## CuAlTe₂ (I4̄2d)
TASK results
calculated TASK lowest direct band gap minus fundamental band gap: 0.04 eV

## defect chalcopyrite CdAl₂Te₄
TASK results
calculated TASK lowest direct band gap minus fundamental band gap: 0.00 eV

## AgInAl₄Se₈ (C2)
TASK results
calculated TASK lowest direct band gap minus fundamental band gap: 0.04 eV

## CNSOF₅ (P1̄)
TASK results
calculated TASK lowest direct band gap minus fundamental band gap: 0.09 eV

## InGa₂N₃ (Cmc2₁)
TASK results
calculated TASK lowest direct band gap minus fundamental band gap: 0.00 eV

## Ag₂BeSiS₄ (I4̄)
TASK results
calculated TASK lowest direct band gap minus fundamental band gap: 0.15 eV

## KLiTiO₃ (Cmcm)
TASK results
calculated TASK lowest direct band gap minus fundamental band gap: 0.08 eV

## CuAsSe (Pbcn)
TASK results
calculated TASK lowest direct band gap minus fundamental band gap: 0.00 eV

## MgZn₂Se₃ (Cc)
TASK results
calculated TASK lowest direct band gap minus fundamental band gap: 0.00 eV

## C₆O₃N₆ (P2₁/c)
TASK results
calculated TASK lowest direct band gap minus fundamental band gap: 0.01 eV

## BaTiGe3O9 (P-6c2)
TASK results
calculated TASK lowest direct band gap minus fundamental band gap: 0.07 eV

## CaTaO₂N (Pmc2₁)
TASK results
calculated TASK lowest direct band gap minus fundamental band gap: 0.04 eV

## spinel HgAl₂S₄
TASK results
calculated TASK lowest direct band gap minus fundamental band gap: 0.00 eV

## La2ZrO5 (Pnma)
TASK results
calculated TASK lowest direct band gap minus fundamental band gap: 0.20 eV

## Zn₂BeO₃ (Cc)
TASK results
calculated TASK lowest direct band gap minus fundamental band gap: 0.00 eV

## SrYScTe₄ (Pnma)
TASK results
calculated TASK lowest direct band gap minus fundamental band gap: 0.00 eV

## InGaSnO₅ (P2/m)
TASK results
calculated TASK lowest direct band gap minus fundamental band gap: 0.00 eV

## La₃YSc₄O₁₂ (Pm)
TASK results
calculated TASK lowest direct band gap minus fundamental band gap: 0.00 eV

## MgZnSi2P4 (I-4)
TASK results
calculated TASK lowest direct band gap minus fundamental band gap: 0.00 eV

## cubic BAs (F-43m)
TASK results
calculated TASK lowest direct band gap minus fundamental band gap: 1.89 eV

## low quartz (SiO₂)
TASK results
calculated TASK lowest direct band gap minus fundamental band gap: 0.27 eV

## LiCuTa2O6 (R3)
TASK results
calculated TASK lowest direct band gap minus fundamental band gap: 0.00 eV

## Ga2SiTe (I-42d)
TASK results
calculated TASK lowest direct band gap minus fundamental band gap: 0.15 eV

## forsterite (Mg2SiO4) (Pnma)
TASK results
calculated TASK lowest direct band gap minus fundamental band gap: 0.00 eV